Calculated properties

formula  space group  case  method  remark  result
Hf0.5Zr0.5O2 in the tetragonal P42/nmc phase with 6.25% lanthanum and 6.25% tantalum substitution on the cation sublattice  -  εxx = εyy = +2% referred to the polar phase's (001) plane, this phase's own lowest-energy orientation, one SQS realization, Hf14Zr14La2Ta2O64  HSE06 on r2SCAN+rVV10 geometries  the same calculation in r2SCAN+rVV10 missed its lab check; the tetragonal cell is distorted, and is tetragonal only on average  total energy relative to the ferroelectric orthorhombic (Pca2_1) film -46.5 meV per formula unit
a single Ta adatom on diamond(111), with one H on each top C atom  -  -  transition-state theory on rev-vdW-DF2  the same calculation in r2SCAN+rVV10 missed its lab check on barriers; the prefactor is assumed, and may be tenfold off; only a scale, as the barrier is under 3 kT  hopping rate per path in the easiest direction at 25 °C 2.2e+12 s⁻¹; hopping rate per path in the easiest direction at 100 °C 3.4e+12 s⁻¹; hopping rate per path in the easiest direction at 250 °C 6e+12 s⁻¹; hopping rate per path in the easiest direction at 400 °C 8.8e+12 s⁻¹
hydrogen-terminated Si-face 4H-SiC(0001) surface (one H on each surface Si)  -  band of the symmetric N-C stretch of CH3 bonded to N (mixed with the rock of CH3 bonded to N; 3 modes per cell) at the reacting site after the step Si-H* + Hf(NMe2)4 → Si-Hf(NMe2)3* + HNMe2, simulation cell of 1.0 nm²  r2SCAN+rVV10  the product may have lower forms  mean length of the bonds involved in the stretch 1.453 Å; Cartesian IFC between the bonded atoms in the bond direction 19.6 eV/Å²; fraction of the band's vibrational character from the assigned motion 73 %
lone strontium atom on a free-standing one-layer 1T-TiS2 membrane with two S vacancies, one in each face and as near each other as possible  -  landing site, 46 atoms in the sheet supercell  r2SCAN+rVV10  -  work function of the face carrying the atom 5.45 eV
amorphous In-Ga-Zn-O (In:Ga:Zn = 1:3:2)  -  In atom (bonded to 6 O at 2.10 to 2.38 Å), defect-free quenched configuration #8  HSE06 on r2SCAN geometries  such values missed their lab check, which had only other elements; a learned potential made the glass  C_Q(¹¹⁵In) -156 MHz
amorphous InGaZnO4  -  reaction Zn-O + H2S → Zn-SH + H-O of one molecule with one Zn-O bond, at one 1.97 Å bond picked for a low transition state and for a low product, with the attacked Zn bonded to 4 O, and the leaving O to 2 Zn and 2 In at angles of 84°, 113° and 166° to the bond  r2SCAN on r2SCAN+rVV10 geometries  the same calculation in r2SCAN+rVV10 missed its lab check on reaction energies; a learned potential made the glass; other bonds change too; the search is unsure in glasses with a metal; the attacked bond doesn't fully break  ΔE_rxn (vs. free molecule + empty glass, negative = favourable) 0.16 eV
α-quartz SiO2(10-10) with 7.6 vicinal silanols per nm²  -  reaction O-H* + Si2Cl6 → O-Si(SiCl3)Cl2* + HCl (first ligand exchange; SiCl3 = trichlorosilyl), simulation cell of area 1.31 nm²  RPBE//r2SCAN+rVV10  not checked against measurements  pre-reaction adsorption energy (negative = energetically favorable) 0.54 eV; E_rxn (non-interacting reactants to non-interacting products) 0.75 eV; ΔE from infinitely separated reactants to infinitely separated products for the best of the sites tested 0.66 eV; reaction energy from isolated reactants to adsorbed products (before desorption) 1.26 eV; desorption energy of the gaseous byproduct -0.51 eV
gas-phase dissociative ionization e⁻ + SiH2(NMe2)2 → SiH2(NMe2) + NMe2⁺ (rearranged) + 2 e⁻  -  -  CCSD(T)//ωB97X-D3(BJ)  not checked against measurements  reaction threshold energy from thermochemistry at 0 K 9.75 eV
amorphous In-Ga-Zn-O (In:Ga:Zn = 2:1:2)  -  O atom (bonded to 1 In and 2 Ga; 3.32 Å from the defect) at an O vacancy (charge +2; the missing O was bonded to 2 In, 1 Ga and 1 Zn; nearest metals Ga at 1.6 Å, Zn at 1.9 Å, In at 2.5 Å, In at 2.7 Å and In at 3.3 Å)  HSE06 on r2SCAN geometries  such values missed their lab check; a learned potential made the glass; includes a lasting rearrangement of the glass  nuclear quadrupole coupling constant C_Q of ¹⁷O 5.76 MHz
h-BN  P63/mmc  Be on B's site next to C on N's site, at the measured lattice, charge 0, spin 1, about C2v symmetry  r2SCAN on HSE06 geometries  such values missed their lab check; the ground state is unsure; not corrected for spin contamination; values under 150 MHz may be the supercell's  axial ZFS DSS from the spin-spin interaction alone 19309 MHz; unsigned ZFS E value (electron spin dipolar term only) 32 MHz
a-InZnO (In:Zn = 1:1)  -  O atom (bonded to 2 In and 2 Zn at 2.04 to 2.21 Å), defect-free quenched configuration #7  HSE06 on r2SCAN geometries  such values missed their lab check; a learned potential made the glass  nuclear quadrupole coupling constant C_Q of ¹⁷O -3.72 MHz
Al3Ni2  P-3m1  W-for-Al substitution (W_Al), most stable of the symmetry-inequivalent sites  optB86b-vdW on r2SCAN geometries  not checked against measurements  dissolution energy of W with elemental bulk W and Al as reference states 2.53 eV